Calculated properties

Crystal	Space group	System	Theory	Remark	Result
BaIr2BAs	I4mm	-	DFT-r2SCAN	-	cell length a 3.994 angstrom; c 12.17 angstrom
CrPt6In	P4/mmm	-	DFT-PBEsol	-	cell length a 3.923 angstrom; c 7.881 angstrom
Mo2SSeTe2	Pm	-	r2SCAN+rVV10	-	cell length a 5.847 angstrom; b lattice parameter 3.394 angstrom; c 7.206 angstrom
HfMn4In	F-43m	-	DFT-PBEsol	-	cell length a 6.848 angstrom
rhombohedral LiFeC2O6	R-3	N_O center, on 1 of 24 sublattice sites	DFT-r2SCAN	not the ground state	cell length a 4.634 angstrom; c 14.97 angstrom; average distance from the dopant site to its nearest neighbor 1.315 angstrom; relative change in volume per atom 0.318 %
RuCu3O6	R-3	Rh substituting for Ru (site 1 of 2), 1 in 4	DFT-r2SCAN	doubtful	cell length a 8.701 angstrom; c 9.126 angstrom; average distance from the dopant site to its 6 nearest neighbors 1.979 angstrom; relative change in volume per atom -0.900 %
tetragonal RbAlO2	I-42d	-	DFT-HSE06	-	cell length a 5.605 angstrom; c 7.910 angstrom; mass density 3.861 g/cm^3; average nearest-neighbour interatomic distance 2.059 angstrom; minimum interatomic distance 1.757 angstrom
rhombohedral Zn2SbNi3O8	R-3m	Au_Zn center, on 1 of 4 sublattice sites	DFT-r2SCAN	not the ground state	cell length a 5.920 angstrom; c 15.09 angstrom; average distance from the dopant site to its 4 nearest neighbors 2.167 angstrom; relative change in volume per atom 2.309 %
monoclinic La3LuO6	Pm	-	DFT-HSE06	-	cell length a 3.914 angstrom; b lattice parameter 6.080 angstrom; c 6.556 angstrom
rhombohedral Ga3Al5As6Sb2	R3m	Ge_As center (site 4 of 6), 5.56% Ge-doped	DFT-r2SCAN	-	cell length a 4.092 angstrom; c 80.86 angstrom; average distance from the dopant site to its 4 nearest neighbors 2.459 angstrom; relative change in volume per atom 0.080 %
rhombohedral Sc2CF2	R-3m	-	HSE06+D3	-	cell length a 3.262 angstrom; c 21.59 angstrom; mass density 3.502 g/cm^3; average nearest-neighbour interatomic distance 2.211 angstrom; mean interlayer distance 7.199 angstrom
monoclinic Ta2W2SSe7	Pm	-	r2SCAN+rVV10	-	cell length a 5.829 angstrom; b lattice parameter 3.364 angstrom; c 12.90 angstrom
rhombohedral Ga4Al3P3As4	R3m	Ge_Ga center (site 1 of 4), 8.33% Ge-doped	DFT-r2SCAN	-	cell length a 3.950 angstrom; c 67.89 angstrom; average distance from the dopant site to its 4 nearest neighbors 2.491 angstrom; relative change in volume per atom 0.462 %
orthorhombic Hf5Sb3	Fmmm	-	DFT-r2SCAN	-	cell length a 10.30 angstrom; b lattice parameter 10.30 angstrom; c 13.08 angstrom
monoclinic Cd3Zn4SSe6	Cm	In_Cd center (site 1 of 3), 16.7% In-doped	DFT-r2SCAN	-	cell length a 13.72 angstrom; b lattice parameter 4.096 angstrom; c 12.51 angstrom; average distance from the dopant site to its 4 nearest neighbors 2.712 angstrom; relative change in volume per atom 1.310 %
413 MAX phase Ti4AlN3	-	P_N center (site 2 of 2), 16.7% P-doped	DFT-r2SCAN	-	cell length a 3.035 angstrom; c 24.03 angstrom; average distance from the dopant site to its 6 nearest neighbors 2.406 angstrom; relative change in volume per atom 6.491 %